At the DFT (r2SCAN) level, tetragonal Zr2Nb3Co4CuSn5 (I-4m2) shows an energy above the lowest-energy combination of other phases of -13 meV per atom.
According to r2SCAN+rVV10, tetragonal ordered Mg2.75Hg0.25As2 (I41) (temperature: 300) has a κL along c at 300 K (r2SCAN-BTE) of 0.91 W/m-K.